Computed values

According to r²SCAN50, BeHg<sub>3</sub>Te<sub>3</sub>S (space group No. 6) (remark: doubtful: it includes the strain energy of another functional's geometry) has an energy of mixing ΔE<sub>mix</sub> (reference states: BeHg<sub>3</sub>Te<sub>4</sub> and BeHg<sub>3</sub>S<sub>4</sub>, both in space group Amm2) of 33.05 meV/atom.